Calculated properties

* TiTlBr6 [R-3], on the lattice of TiInBr6: PBEsol+DMFT calculated electronic band gap 0.00 eV
* orthorhombic Sr₄In₂Ag₆Sn₃Ge₅ [Fmm2, orthorhombic]: HSE06 calculated electronic band gap 0.00 eV
* tetragonal Ta₃Ni₄ [I4/mmm, tetragonal], +0.8% biaxial strain parallel to (110): PBEsol calculated electronic band gap 0.00 eV
* Sr4In2Zn6Sn3Ge5 [Fmm2], +0.75% biaxial strain in the (001) plane: HSE06 calculated electronic band gap 0.00 eV
* monoclinic Pd₃Fe₇ [C2/m, monoclinic], nonmagnetic calculation: HSEsol calculated electronic band gap 0.00 eV
* monoclinic C₈H₅NiS₅ [P2₁, monoclinic], P = 3 GPa: r²SCAN+rVV10 calculated electronic band gap 0.21 eV
* stannite Cu₂CdSiTe₄, +2.4% biaxial strain parallel to (110): revPBE0 (remark: doubtful: the k-points may have missed a band edge, or a crossing of bands) calculated electronic band gap 1.74 eV
* monoclinic Au₂Al₂SeTe₃ [C2, monoclinic]: HSE06 calculated electronic band gap 1.15 eV